1. bare GaN(10-10), surface Ga atom (bonded to 3 N, and to Co of the adsorbate; 0.1 Å above the adsorbate-free surface's top heavy atom) beside intact adsorbed CoCp(CO)2, coverage 1.01 per nm²: PBEsol ΔSCF on r²SCAN+rVV10 geometries (remark: its lab check passed, but had no case like this; its calibration, in a metal, may not carry over) Ga 2p3/2 core-level binding energy (CLBE, from the surface's pre-adsorption vacuum level, aligned to one measured peak) 1121.94 eV
2. N on O's site with added H near the interface of amorphous HfO2 on amorphous In3GaZn2O8, 0.5 Å into the amorphous In3GaZn2O8 from interface 1: HSE06 hybrid DFT (remark: one site in one model; the passivant doesn't stay bonded at the defect) total spin magnetization in charge state +6 0.00 μ_B